First-principles data

monoclinic gallium sesquioxide, complex formed by an aluminum-for-gallium substitution and a titanium-for-gallium substitution, defect charge +1, Ga site with CN = 6, host d(Ga–O) = 1.94–2.07 Å by r2SCAN (remark: such values missed their lab check, which had only other elements) => ΔE_B(Ga 2p) w.r.t. perfect bulk (initial-state approx., 1 atom, 2.7 Å from defect center) 0.38 eV, initial-state Ga 2p core-level binding-energy shift relative to the perfect crystal (single atom 3.0 Å from the defect center, lower value of the 2 inequivalent sites at that distance) 0.47 eV, initial-state ΔE_B(Ga 2p) w.r.t. perfect crystal (one atom at r = 3.0 Å from defect center, higher-valued of 2 site types at this r) 0.54 eV, ΔE_B(Ga 2p) w.r.t. perfect bulk (initial-state approx., 1 atom, 4.1 Å from defect center) 0.29 eV, ΔE_B(Ga 2p) w.r.t. perfect bulk (initial-state approx., 1 atom, 4.3 Å from defect center) 0.51 eV, ΔE_B(Ga 2p) w.r.t. perfect bulk (initial-state approx., 1 atom, 4.5 Å from defect center) 0.27 eV